Calculated properties

Task: estimate the DFT (r2SCAN) result for interstitial Si in Al7BN8 (Cm) (an ordered alloy) (remark: the guest may have taken a host atom's site).
Answer: dNN(Si–N) at q = +4 1.73 Å